gas-phase reaction HfI4 + C6H5OH → Hf(OC6H5)I3 + HI, second reactant: a molecular model of a phenolic hydroxyl; surface modeled: an oxidised carbon mask, or a resist | ωB97M-V//ωB97X-D3(BJ) (remark: not checked against measurements) | 298 K activation enthalpy for the singlet channel measured from the separated-reactant asymptote: 9.6 kJ mol⁻¹